First-principles data

gas-phase N2H4 activation by Ru(CO)3 through oxidative addition to yield Ru(NH2)2(CO)3 by ωB97X-D3(BJ) → internuclear distance R(N–N) of the broken bond in the product structure 2.68 Å, Mayer bond order of the broken N–N bond in the product 0.00, interatomic distance R(Ru-N) of the newly created bond in the product 1.98 Å, product Mayer bond order for the newly created Ru–N bond 0.93, q_Hirshfeld(Ru) in the product 0.42 e
hydrogen impurity at the (11-21)[1-100] symmetric tilt boundary in hexagonal close-packed ruthenium, most stable site, solute coverage of 1 atom per 0.84 nm² by r2SCAN → solute-to-nearest-Ru distance for the H solute 1.86 Å, Bader partial charge of the H impurity atom -0.22 e, volume of the Voronoi polyhedron around the H solute 7.4 Å^3